Q: What does r²SCAN give for Pr4MgCo [F-43m, no. 216] (remark: 4f moments left out)?
A: The slope of ln(magnetic moment) vs. ln(volume) is 7.66 and the bulk modulus B is 38.0 GPa.

Task: estimate the r²SCAN result for ordered Mn3Ge0.5Si0.5 [P4/mmm, no. 123].
Answer: slope of ln(magnetic moment) vs. ln(volume) 1.10 and bulk modulus B 87.5 GPa

Q: What does r²SCAN give for V2Pd8Al [C2/m, no. 12]?
A: The slope of ln(magnetic moment) vs. ln(volume) is 1.55 and the bulk modulus B is 174 GPa.

Q: What does r²SCAN give for CuMgPtO4 [Imma, no. 74]?
A: The slope of ln(magnetic moment) vs. ln(volume) is 0.15 and the bulk modulus B is 146 GPa.

Q: What does r²SCAN give for Sc6RhSn2 [P-62m, no. 189]?
A: The slope of ln(magnetic moment) vs. ln(volume) is 0.11 and the bulk modulus B is 78.1 GPa.

Task: estimate the r²SCAN result for GdPt3 [Pm-3m, no. 221].
Answer: slope of ln(magnetic moment) vs. ln(volume) 0.03 and bulk modulus B 182 GPa

Task: estimate the r²SCAN result for Sc3FeAl3Sn2 [P-62m].
Answer: slope of ln(magnetic moment) vs. ln(volume) 2.45 and bulk modulus B 84.2 GPa

Task: estimate the r²SCAN result for CrCoIr6 [P-6m2, no. 187].
Answer: slope of ln(magnetic moment) vs. ln(volume) 2.08 and bulk modulus B 311 GPa